We ran harmonic transition-state theory on RPBE//rev-vdW-DF2 on the reaction TiCpCl3* → Ti(cyclo[CCHCHCHCH])Cl3* + H* on Si-terminated C54-TiSi2(111) precovered with 13.9 H per nm² (1.36 nm² cell) (remark: the surface itself rearranges; the layer rearranges into a higher form than its reference, and a lower one may exist; may include a further rebuilding of the surface; no saddle was found on the path; may be too fast, as any rise to the separated fragments isn't counted) and found that its base-10 logarithm of the reaction probability per incident gas molecule at 300 °C, if not blocked by the layer is -22.9. We ran harmonic transition-state theory on optB88-vdW//rev-vdW-DF2 on the reaction MoOCl3* → MoOCl2* + Cl* on Mo(110) precovered with 10.7 Si per nm² (1.12 nm² cell) (remark: the same calculation in rev-vdW-DF2 missed its lab check on clean surfaces' barriers; may be too fast, as any rise to the separated fragments isn't counted) and found that its log10 of the reaction probability per gas-surface collision at 300 °C is 0.0. We ran harmonic transition-state theory on RPBE//rev-vdW-DF2 on the reaction Ru(EtCp)(dmpd)* → Ru(dmpd)* + (EtCp)* on Ru(0001) precovered with 1.3 dmpd per nm² (1.59 nm² cell, dmpd: 2,4-dimethylpentadienyl) (remark: the path may rise further; a lower path may have been missed; only an estimate, as no saddle converged; may be too fast, as any rise to the separated fragments isn't counted) and found that its base-10 logarithm of the reaction probability per incident gas molecule at 300 °C, if not blocked by the layer is -37.6. When the reaction Rh(EtCp)(cod)* → Rh(cyclo[C(CHCH3)CHCHCHCH])(cod)* + H* on Rh(111) precovered with 5.7 CO per nm² (1.57 nm² cell, cod: 1,5-cyclooctadiene) is calculated with harmonic transition-state theory on optB88-vdW//rev-vdW-DF2 (remark: the same calculation in rev-vdW-DF2 missed its lab check on clean surfaces' barriers; any barrier to entering the layer is left out; may be too fast, as any rise to the separated fragments isn't counted), the base-10 logarithm of the reaction probability per incident gas molecule at 300 °C, if not blocked by the layer is 0.0. When CH₃CH₂OH* → CH₂CH₂OH* + H* on Ir(111) already carrying 2.9 × 10¹⁴ PF₃/cm² (1.03 nm² cell) is calculated with harmonic transition-state theory on RPBE//rev-vdW-DF2 (remark: any barrier to entering the layer is left out), the base-10 logarithm of the reaction probability per incident gas molecule at 300 °C, if not blocked by the layer is -13.6. When the reaction SiH₃CH₃* → CH₃* + SiH₃* on Si-terminated TaSi₂(101̄2) whose surface already holds 3.9 N(CH₃)₂ per nm² (1.53 nm² cell) is calculated with harmonic transition-state theory on RPBE//rev-vdW-DF2 (remark: the layer rearranges into a higher form than its reference, and a lower one may exist; only an estimate, as no saddle converged), the base-10 logarithm of the reaction probability per incident gas molecule at 300 °C, if not blocked by the layer is -36.4. We ran harmonic transition-state theory on optB88-vdW//rev-vdW-DF2 on the SiH₃CH₃* → SiH₂CH₃* + H* step on Si-terminated NbSi₂(101̄2) at a CH₃ precoverage of 7.8 nm⁻² (1.53 nm² cell) (remark: the same calculation in rev-vdW-DF2 missed its lab check on clean surfaces' barriers; the barrier may be far too high, as the path may not begin at the reactant's lowest pose; the surface itself rearranges; the layer rearranges into a higher form than its reference, and a lower one may exist; may include a further rebuilding of the surface; any barrier to entering the layer is left out) and found that its base-10 logarithm of the reaction probability per incident gas molecule at 300 °C, if not blocked by the layer is -6.4.